individual Cu adatom on Mo(110) at +3% (tensile) in-plane biaxial strain; r2SCAN+rVV10; distance to the nearest Mo atom (at the easiest hop's saddle) 2.48 Å; height above the clean surface's outermost atom (at the easiest hop's saddle) 1.95 Å; Bader charge (at the easiest hop's saddle) -0.27 e; magnitude of its Hirshfeld spin moment (at the easiest hop's saddle) 0.00 μB